We ran PBEsol ΔSCF on r2SCAN+rVV10 geometries on a surface Co atom (bonded to 7 Si, and to Si of the adsorbate; 0.4 Å below the adsorbate-free surface's top heavy atom) beside reacted SiH(NMe2)3 (split into C6H18N3Si (on Co and Si) and H (on Co)) on clean Si-Co-Si trilayer-terminated CoSi2(111) (coverage 0.91 per nm²) (remark: its lab check passed, but had no case like this; its calibration, in a metal, may not carry over; other products may be lower) and found that its binding energy of the Co 2p3/2 photoemission line (zero at the Fermi level, calibrated using one measured line) is 778.88 eV.